Calculated properties

r2SCAN+rVV10 with HSE06 band edges run on vertical SnSb2Te4/PtSeTe heterostructure of monolayers finished: CBO (SnSb2Te4 relative to PtSeTe) = -0.649 eV
r2SCAN+rVV10 with HSE06 band edges run on vertical CdCl2/BiITe heterostructure of monolayers finished: CBO (CdCl2 relative to BiITe) = 1.07 eV
r2SCAN+rVV10 with HSE06 band edges run on vertical W0.5Mo0.5S2/MoSe2 heterostructure of monolayers finished: CBO (W0.5Mo0.5S2 relative to MoSe2) = -0.217 eV
r2SCAN+rVV10 with HSE06 band edges run on vertical ZrSe3/MoSi2N4 heterostructure of monolayers finished: CBO (ZrSe3 relative to MoSi2N4) = -0.975 eV
r2SCAN+rVV10 with HSE06 band edges run on MgPSe3 on MoSTe finished: CBO (MgPSe3 relative to MoSTe) = -0.323 eV
r2SCAN+rVV10 with HSE06 band edges run on vertical SbI3/Bi2Te3 heterostructure of monolayers finished: CBO (SbI3 relative to Bi2Te3) = 0.976 eV
r2SCAN+rVV10 with HSE06 band edges run on vertical GaS/BiOI heterostructure of monolayers finished: CBO (GaS relative to BiOI) = 1.25 eV
r2SCAN+rVV10 with HSE06 band edges run on vertical CaFI/SnS heterostructure of monolayers finished: CBO (CaFI relative to SnS) = 1.07 eV
r2SCAN+rVV10 with HSE06 band edges run on vertical PtSeTe/W0.25Mo0.75Te2 heterostructure of monolayers finished: CBO (PtSeTe relative to W0.25Mo0.75Te2) = 0.0308 eV
r2SCAN+rVV10 with HSE06 band edges run on vertical AlOCl/HfS2 heterostructure of monolayers finished: CBO (AlOCl relative to HfS2) = 3.51 eV
r2SCAN+rVV10 with HSE06 band edges run on Mg(OH)2 on SbI3 finished: CBO (Mg(OH)2 relative to SbI3) = 3.02 eV
r2SCAN+rVV10 with HSE06 band edges run on vertical WSSe/MoSe2 heterostructure of monolayers finished: CBO (WSSe relative to MoSe2) = 0.492 eV
r2SCAN+rVV10 with HSE06 band edges run on vertical MgPSe3/WSe2 heterostructure of monolayers finished: CBO (MgPSe3 relative to WSe2) = -0.0533 eV
r2SCAN+rVV10 with HSE06 band edges run on vertical MoTeSe/Bi2Te3 heterostructure of monolayers finished: CBO (MoTeSe relative to Bi2Te3) = 0.827 eV
r2SCAN+rVV10 with HSE06 band edges run on vertical GaS/WTeSe heterostructure of monolayers finished: CBO (GaS relative to WTeSe) = 0.373 eV
r2SCAN+rVV10 with HSE06 band edges run on vertical ZrSSe/PtSSe heterostructure of monolayers finished: CBO (ZrSSe relative to PtSSe) = -0.989 eV